DFT results

When ordered Nb0.5Ta0.5W (P2/m) (-2.4% equibiaxial strain in (001)) is calculated with DFT (PBE), the volume is 17 Å3/atom.

When W4SSe6Te (Cm) (-2.25% equibiaxial strain in (100)) is calculated with GFN1-xTB (tight binding), the volume is 18 Å3/atom.